We ran HSE06 on interstitial H atom in the vicinity of the a-Al<sub>2</sub>O<sub>3</sub>/a-InGa<sub>3</sub>Zn<sub>2</sub>O<sub>8</sub> interface (distance to interface 2 = 3.0 Å, in a-InGa<sub>3</sub>Zn<sub>2</sub>O<sub>8</sub>, CN(O) = 1 at q = +1, CN(Ga) = 1 and CN(In) = 1 at q = -1) (remark: one site in one model; one charge is only metastable; its depth differs with its charge; this method missed its lab check) and found that its thermodynamic transition level ε(+1/0) relative to the valence band maximum of amorphous InGa<sub>3</sub>Zn<sub>2</sub>O<sub>8</sub> is 7.01 eV, its energy from the +1/0 transition level up to the amorphous InGa<sub>3</sub>Zn<sub>2</sub>O<sub>8</sub> CBM is -4.15 eV, its thermodynamic transition level ε(+1/0) relative to the valence band maximum of amorphous Al<sub>2</sub>O<sub>3</sub> is 6.62 eV and its energy from the +1/0 transition level up to the amorphous Al<sub>2</sub>O<sub>3</sub> CBM is -1.18 eV.